First-principles data

ordered Ga0.25Al0.75P (P-43m), arsenic on the gallium site, alloy with ordered site occupancies | r²SCAN | unpaired electrons (charge +2): 0.0 | unpaired electrons (charge +1): 1 | unpaired electrons (charge 0): 0.0 | local moment on the As atom (charge +1, in its PAW sphere): 0.08 μB